Computed values

Formula; Symmetry; Case; Method; Remark; Result
Ba2MnZn2As2O2; I4/mmm; (103) surface, ending in half a plane of MnO over Ba; r²SCAN; -; sphere-integrated magnetic moment of the topmost manganese atoms 4.00 μ_B
Mg2NiRh5B2; P4/mbm; (210) surface, ending in Mg over Mg and NiRh3; r²SCAN; -; WF 4.1 eV
β-silicon nitride; -; H_{i}–O_{i} complex; PBE0; the host may rearrange around H_i–O_i(-1); metastable acceptor ionization energy (0/−1) 1.59 eV
AgInTe1.8Se0.2; I-42d; random alloy; r2SCAN+rVV10; -; V/N 33 Å³ per atom
Co9Si4B2; I-42m; (1 1 0) surface, terminated by half a layer of CoSi2 over 2 Co; r²SCAN; -; surface energy per unit area 2.4 J/m2
La7GdO12; I2_12_12_1; (0 1 1) surface, terminated by LaO2 over O, 2 La, O, LaO2 and Gd, from the bulk band edges; HSE06; -; E_vac − E_CBM 0.0 eV
barium copper sulfur fluoride; P4/nmm; F_{S} center; r2SCAN with HSE06 band edges; further charges may be stable; "charge-state transition level (+1/−1) referenced to the VBM 1.39 eV; charge-state transition level (+1/−1) under the CBM 1.37 eV"
CaZn3O4; Cm; H_{i} center; DD-RSH-CAM; -; "charge-state transition level (+1/0) referenced to the VBM 4.47 eV; donor ionization energy (+1/0) 0.04 eV"
RbAgSe4; P2_12_12_1; N_{Se} center, Wyckoff site 4a, x = 0.14, y = 0.36, z = 0.82; r2SCAN+rVV10 with HSE06 band edges; -; "number of unpaired electrons per defect of charge +1 0.00; number of unpaired electrons per defect of charge 0 1; number of unpaired electrons per defect of charge -1 0.00"
ordered crystalline IGZO; -; Na_{i} migration, q=+1; RPA+ on HSE06's orbitals; this method missed its lab check; Em along [0 1 0] 0.78 eV
cassiterite (stannic oxide); -; F_{O}–Va_{O} complex; HSE06; -; "M_tot (q = +3) 0 μ_B; M_tot (q = +1) 0 μ_B"
PtSi3As2; P1; self-trapped electron; r²SCAN; no self-trapped carrier was found; polaron stabilization energy 0.00 eV